DFT results

Compound  Space group  Theory  Mean atomic volume [A^3/atom]
Rb2N2Se  C2/c  r2SCAN+rVV10  26.4
BaCaAuZn  Amm2  r²SCAN  30.6
MgZrCoRh  F-43m  r²SCAN  15.7
La5Pt2Bi  I4/mcm  r²SCAN  30.5